Computed values

- FeSe (P4/nmm), sheet, 1 layer: DFT-PBEsol (remark: doubtful) density of states N(E) averaged over approximately EF ± 0.2 eV 0.723 states/eV per atom